DFT results

Mg3Zn2Al (space group Fd-3m) by r2SCAN => absorption cross section per particle volume (C_abs/V) for a small sphere immersed in water, 400 to 700 nm 6.8 μm²/μm³, absorption cross section per particle volume (C_abs/V) for a small sphere immersed in water, 700 to 1350 nm 2.0 μm²/μm³
C19H16N2O4 (space group P1) by r2SCAN+SOC => spin splitting ΔE_VB 0.00 meV, conduction-band spin splitting 0.00 meV